Simulation summary

When cubic Fe$_3$Si (space group Pm$\bar{3}$m, No. 221) is calculated with GGA-PBEsol (remark: doubtful), the density of states within about 0.2 eV of the Fermi level is 0.789 states/eV per atom and the spin polarisation near the Fermi level is -61.32 %.
When TiF (space group Fm-3m) (at 10 GPa) is calculated with SCAN, the density of states within about 0.2 eV of the Fermi level is 0.971 states/eV per atom and the mean Fermi velocity is 4.496 10⁵ m/s.
We ran PBE+D3(BJ) on trigonal ReWS$_3$Se (space group P3m1, No. 156) and found that its density of states within about 0.2 eV of the Fermi level is 0.480 states/eV per atom, its spin polarisation near the Fermi level is 15.85 % and its largest spin moment on one atom is 0.415 μB.
When osbornite (TiN) is calculated with r²SCAN, the density of states within about 0.2 eV of the Fermi level is 0.408 states/eV per atom, the mean Fermi velocity is 7.311 10⁵ m/s, the shear modulus (Hill average) is 198.9 GPa, the Young's modulus (Hill average) is 487.6 GPa, the elastic constant C11 is 613.8 GPa and the elastic constant C12 is 137.7 GPa. Experimentally, TiN (Fm-3m) has a shear modulus of 173 GPa (Brillouin scattering), a Young's modulus of 440 GPa, a C11 of 625 GPa (cubic) and a C12 of 165 GPa (cubic).